Computed values

At the r²SCAN+rVV10 level, CuInTe2 (110) with an Ag (110) overlayer, coincidence cell 2 (remark: this method failed a lab check: work of separation) shows an interface separation energy of 1.08 J m⁻².
At the r²SCAN+rVV10 level, Dy2O3 (110) with an Au (100) overlayer (remark: this method failed a lab check: work of separation) shows an interface separation energy of 1.10 J m⁻².
At the r²SCAN+rVV10 level, I4/mcm Mo5Si3(110) on R-3m Sb(01-15) shows an interface separation energy of 2.12 J m⁻², a minimum distance across the interface d_min of 2.61 angstrom and a work function of Mo5Si3 minus that of Sb of 0.479 eV.
According to r²SCAN+rVV10, A15 W (110) with a BaAg5 (11-21) overlayer has an interface separation energy of 2.69 J m⁻², a minimum distance across the interface d_min of 2.66 angstrom and a work function of BaAg5 minus that of W of -1.43 eV.
According to r²SCAN+rVV10, TaS3 (10-1) with an α-W (110) overlayer has an interface separation energy of 1.78 J m⁻², a minimum distance across the interface d_min of 2.31 angstrom and a work function of W minus that of TaS3 of 0.209 eV.
According to r²SCAN+rVV10, monoclinic HfO2 (11-1) with a TmIn3 (110) overlayer, coincidence cell 2 (remark: this method failed a lab check: work of separation) has an interface separation energy of 1.38 J m⁻².
At the r²SCAN+rVV10 level, Bi2O3 (010) with a Sb (0001) overlayer (remark: this method failed a lab check: work of separation) shows an interface separation energy of 0.313 J m⁻².
At the r²SCAN+rVV10 level, CuS (0001) with a LiPd (0001) overlayer, coincidence cell 2 shows an interface separation energy of 4.18 J m⁻², a minimum distance across the interface d_min of 2.14 angstrom and a work function of LiPd minus that of CuS of -0.0241 eV.
According to r²SCAN+rVV10, orthorhombic CaSnO3 (010) with an AgCuS (010) overlayer has an interface separation energy of 0.929 J m⁻², a minimum distance across the interface d_min of 2.18 angstrom and an interface dipole Δ of 0.703 eV.
At the r²SCAN+rVV10 level, RhF3 (01-12) with a ScTaO4 (010) overlayer shows an interface separation energy of 1.73 J m⁻², a minimum distance across the interface d_min of 2.08 angstrom and an interface dipole Δ of -1.58 eV.
At the r²SCAN+rVV10 level, Mo2N (100) (anti-anatase type) covered by Tl (0001) shows a work of interfacial separation per unit area of 1.69 J m⁻², a work of adhesion (limited to the metal's work of cohesion) of 0.938 J m⁻², an equilibrium contact angle of 0 deg and an interfacial separation of 2.55 angstrom.
At the r²SCAN+rVV10 level, Cd(0001) on Si-ended La2SiO5(010) (X1 oxyorthosilicate structure) (remark: this method failed a lab check: a work of adhesion's change between two substrates) shows a work of interfacial separation per unit area of 0.520 J m⁻², a work of adhesion (limited to the metal's work of cohesion) of 0.519 J m⁻² and an equilibrium contact angle of 82.6 deg.
According to r²SCAN+rVV10, Cu2ZnGeS4 (110) with an YF3 (010) overlayer has an interface separation energy of 0.203 J m⁻², a minimum distance across the interface d_min of 2.17 angstrom and an interface dipole Δ of -0.185 eV.
According to r²SCAN+rVV10, hexagonal MoTe2 (0001) with a SrCO3 (001) overlayer has an interface separation energy of 0.296 J m⁻², a minimum distance across the interface d_min of 3.21 angstrom and an interface dipole Δ of -0.395 eV.
According to r²SCAN+rVV10, LaYO3 (110) with an OsP2 (001) overlayer has an interface separation energy of 1.51 J m⁻², a minimum distance across the interface d_min of 1.68 angstrom and an interface dipole Δ of 2.70 eV.
According to r²SCAN+rVV10, t-ZrO2 (001) with an Al (100) overlayer (remark: this method failed a lab check: work of separation) has an interface separation energy of 1.16 J m⁻².